Computed values

At the PBEsol level, a (010) slab of InGa4Sb5 (Imm2) (10.9 Å thick film) shows a surface energy of 0.56 J/m2.
According to MVS, a (110) slab of Mg3Au2Zn (P4/mmm) (11.7 Å thick film) has a work function of 4.08 eV.